A neutral Ti vacancy (6-fold site) in Ti3ZnC2 MAX phase (48 atoms per supercell) was studied in r2SCAN+D3(BJ)-ATM, where its DOS near EF (about ±0.4 eV) equals 0.518 states/eV per atom.
Within r2SCAN meta-GGA, a neutral H interstitial in V2TaNb2C5 (space group C2/m) (30-atom cell) is found to have a DOS near EF (about ±0.4 eV) of 0.386 states/eV per atom.